Computed values

formula, space group, method, result
Au₅Cs₇O₂, Immm, r2SCAN + spin-orbit coupling, valence-band spin splitting Δv 0.00 meV; coefficient α of the SOC-induced valence-band spin splitting 0.00 eV Å; conduction-band spin splitting 0.00 meV; spin-splitting coefficient αCB 0.00 eV Å
AuBaLaS₂Se, Cmcm, r2SCAN + spin-orbit coupling, valence-band spin splitting Δv 0.00 meV; coefficient α of the SOC-induced valence-band spin splitting 0.00 eV Å; conduction-band spin splitting 0.00 meV; spin-splitting coefficient αCB 0.00 eV Å
ClO₃Re, P2₁/c, r2SCAN + spin-orbit coupling, valence-band spin splitting Δv 0.00 meV; coefficient α of the SOC-induced valence-band spin splitting 0.00 eV Å; conduction-band spin splitting 0.00 meV; spin-splitting coefficient αCB 0.00 eV Å
N₄Sr₃W, C2/c, r2SCAN + spin-orbit coupling, valence-band spin splitting Δv 0.00 meV; coefficient α of the SOC-induced valence-band spin splitting 0.00 eV Å; conduction-band spin splitting 0.00 meV; spin-splitting coefficient αCB 0.00 eV Å
Au₃Cs₂Rb, P4/mmm, r2SCAN + spin-orbit coupling, valence-band spin splitting Δv 0.00 meV; coefficient α of the SOC-induced valence-band spin splitting 0.00 eV Å; conduction-band spin splitting 0.00 meV; spin-splitting coefficient αCB 0.00 eV Å
Ba2Se3, Cmc21, r2SCAN + spin-orbit coupling, valence-band spin splitting Δv 0.00 meV; coefficient α of the SOC-induced valence-band spin splitting 0.10 eV Å; conduction-band spin splitting 1 meV; spin-splitting coefficient αCB 0.13 eV Å
Zn2AsBr, I-42d, r2SCAN + spin-orbit coupling, valence-band spin splitting Δv 24 meV; conduction-band spin splitting 0.00 meV
Ag₅F₈Lu, I-4, r2SCAN + spin-orbit coupling, valence-band spin splitting Δv 1 meV; conduction-band spin splitting 0.00 meV
Ge5TeSe4, C2/m, r2SCAN + spin-orbit coupling, valence-band spin splitting Δv 0.00 meV; coefficient α of the SOC-induced valence-band spin splitting 0.00 eV Å; conduction-band spin splitting 0.00 meV; spin-splitting coefficient αCB 0.00 eV Å
B₂Ba₂MgO₆, R-3m, r2SCAN + spin-orbit coupling, valence-band spin splitting Δv 0.00 meV; coefficient α of the SOC-induced valence-band spin splitting 0.00 eV Å; conduction-band spin splitting 0.00 meV; spin-splitting coefficient αCB 0.00 eV Å
InS₅Sr₂Y, Cmc2₁, r2SCAN + spin-orbit coupling, valence-band spin splitting Δv 9 meV; coefficient α of the SOC-induced valence-band spin splitting 0.17 eV Å; conduction-band spin splitting 0.00 meV
Cs2TiO(P2O7), P212121, r2SCAN + spin-orbit coupling, valence-band spin splitting Δv 0.00 meV; conduction-band spin splitting 0.00 meV